TaNbW (C2/m) | DFT-r2SCAN | reflectivity at 450 nm: 52 % | reflectivity at 550 nm: 54 % | reflectivity at 633 nm: 55 % | reflectivity at 650 nm: 56 %
Ca$_{2}$Pt$_{3}$Ga$_{4}$Ge (P-4m2) | DFT-r2SCAN | reflectivity at 450 nm: 55 % | reflectivity at 550 nm: 67 % | reflectivity at 633 nm: 66 % | reflectivity at 650 nm: 66 %
Ni$_{3}$RhSe$_{4}$ (P-43m) | DFT-r2SCAN | reflectivity at 450 nm: 49 % | reflectivity at 550 nm: 52 % | reflectivity at 633 nm: 59 % | reflectivity at 650 nm: 59 %
Ta$_{2}$WSi$_{6}$ (C222) | DFT-r2SCAN | reflectivity at 450 nm: 53 % | reflectivity at 550 nm: 51 % | reflectivity at 633 nm: 51 % | reflectivity at 650 nm: 50 %
YMgRhPd (F-43m) | DFT-r2SCAN | reflectivity at 450 nm: 44 % | reflectivity at 550 nm: 56 % | reflectivity at 633 nm: 64 % | reflectivity at 650 nm: 66 %
BaAg$_{4}$Si$_{2}$ (Cmmm) | DFT-r2SCAN | reflectivity at 450 nm: 46 % | reflectivity at 550 nm: 52 % | reflectivity at 633 nm: 51 % | reflectivity at 650 nm: 51 %
LaZn$_{10}$Al$_{2}$ (Fmmm) | DFT-r2SCAN | reflectivity at 450 nm: 73 % | reflectivity at 550 nm: 75 % | reflectivity at 633 nm: 73 % | reflectivity at 650 nm: 73 %
Zr$_{5}$Pb$_{3}$Te (P6$_{3}$/mcm) | DFT-r2SCAN | reflectivity at 450 nm: 47 % | reflectivity at 550 nm: 43 % | reflectivity at 633 nm: 48 % | reflectivity at 650 nm: 50 %
LaNiCu$_{2}$ (P-1) | DFT-r2SCAN | reflectivity at 450 nm: 52 % | reflectivity at 550 nm: 53 % | reflectivity at 633 nm: 54 % | reflectivity at 650 nm: 54 %
La2AsS (R-3m) | r2SCAN+rVV10 | reflectivity at 450 nm: 28 % | reflectivity at 550 nm: 26 % | reflectivity at 633 nm: 17 % | reflectivity at 650 nm: 15 %
Sr$_{3}$PdAs$_{4}$ (Immm) | r2SCAN+rVV10 | reflectivity at 450 nm: 33 % | reflectivity at 550 nm: 32 % | reflectivity at 633 nm: 33 % | reflectivity at 650 nm: 33 %
Ni$_{7}$Ir$_{3}$Si$_{4}$ (C2/m) | DFT-r2SCAN | reflectivity at 450 nm: 51 % | reflectivity at 550 nm: 56 % | reflectivity at 633 nm: 58 % | reflectivity at 650 nm: 58 %
Ag2NiO2 (C2/m) | DFT-r2SCAN | reflectivity at 450 nm: 32 % | reflectivity at 550 nm: 35 % | reflectivity at 633 nm: 34 % | reflectivity at 650 nm: 35 %
SrNiRhGe$_{2}$ (P4/nmm) | DFT-r2SCAN | reflectivity at 450 nm: 45 % | reflectivity at 550 nm: 53 % | reflectivity at 633 nm: 57 % | reflectivity at 650 nm: 57 %
L21 Mn$_{2}$VSi | DFT-r2SCAN | reflectivity at 450 nm: 64 % | reflectivity at 550 nm: 58 % | reflectivity at 633 nm: 58 % | reflectivity at 650 nm: 58 %
YIrH$_{3}$ (Cmcm) | DFT-r2SCAN | reflectivity at 450 nm: 36 % | reflectivity at 550 nm: 47 % | reflectivity at 633 nm: 49 % | reflectivity at 650 nm: 50 %
NiSn4 (P4/mmm) | DFT-r2SCAN | reflectivity at 450 nm: 68 % | reflectivity at 550 nm: 69 % | reflectivity at 633 nm: 74 % | reflectivity at 650 nm: 74 %
Pd3InSb2 (P21/m) | DFT-r2SCAN | reflectivity at 450 nm: 56 % | reflectivity at 550 nm: 61 % | reflectivity at 633 nm: 63 % | reflectivity at 650 nm: 64 %
Zr$_{3}$Pd$_{2}$PtZn$_{3}$ (P-62m) | DFT-r2SCAN | reflectivity at 450 nm: 50 % | reflectivity at 550 nm: 57 % | reflectivity at 633 nm: 58 % | reflectivity at 650 nm: 58 %
YMgGa (P63/mmc) | DFT-r2SCAN | reflectivity at 450 nm: 59 % | reflectivity at 550 nm: 57 % | reflectivity at 633 nm: 55 % | reflectivity at 650 nm: 55 %
Ti$_{3}$Mo$_{3}$B$_{4}$ (Amm2) | DFT-r2SCAN | reflectivity at 450 nm: 51 % | reflectivity at 550 nm: 55 % | reflectivity at 633 nm: 55 % | reflectivity at 650 nm: 55 %
Y2Pt4Ga3Sn (P-4m2) | DFT-r2SCAN | reflectivity at 450 nm: 44 % | reflectivity at 550 nm: 52 % | reflectivity at 633 nm: 56 % | reflectivity at 650 nm: 57 %
W$_{4}$Ir$_{5}$Ga (P4/mmm) | DFT-r2SCAN | reflectivity at 450 nm: 56 % | reflectivity at 550 nm: 56 % | reflectivity at 633 nm: 57 % | reflectivity at 650 nm: 57 %
Ca$_{3}$Ni$_{3}$Zn (Cmcm) | DFT-r2SCAN | reflectivity at 450 nm: 52 % | reflectivity at 550 nm: 51 % | reflectivity at 633 nm: 53 % | reflectivity at 650 nm: 54 %
YAu$_{5}$ (Cm) | DFT-r2SCAN | reflectivity at 450 nm: 58 % | reflectivity at 550 nm: 55 % | reflectivity at 633 nm: 53 % | reflectivity at 650 nm: 53 %
Hf$_{4}$C$_{2}$O (C2/m) | DFT-r2SCAN | reflectivity at 450 nm: 38 % | reflectivity at 550 nm: 46 % | reflectivity at 633 nm: 47 % | reflectivity at 650 nm: 47 %
Zr$_{5}$FeRh$_{2}$ (Pbam) | DFT-r2SCAN | reflectivity at 450 nm: 56 % | reflectivity at 550 nm: 55 % | reflectivity at 633 nm: 55 % | reflectivity at 650 nm: 55 %
BaInAl (C2/m) | DFT-r2SCAN | reflectivity at 450 nm: 61 % | reflectivity at 550 nm: 58 % | reflectivity at 633 nm: 58 % | reflectivity at 650 nm: 57 %
YMg$_{2}$Rh$_{2}$ (P4/mbm) | DFT-r2SCAN | reflectivity at 450 nm: 56 % | reflectivity at 550 nm: 53 % | reflectivity at 633 nm: 53 % | reflectivity at 650 nm: 52 %
RhZn$_{3}$ (Pmmn) | DFT-r2SCAN | reflectivity at 450 nm: 51 % | reflectivity at 550 nm: 55 % | reflectivity at 633 nm: 57 % | reflectivity at 650 nm: 57 %
U$_{2}$SnN$_{2}$ (I4/mmm) | DFT-r2SCAN | reflectivity at 450 nm: 41 % | reflectivity at 550 nm: 45 % | reflectivity at 633 nm: 48 % | reflectivity at 650 nm: 47 %
BaAu$_{4}$ (C2/m) | DFT-r2SCAN | reflectivity at 450 nm: 49 % | reflectivity at 550 nm: 50 % | reflectivity at 633 nm: 49 % | reflectivity at 650 nm: 48 %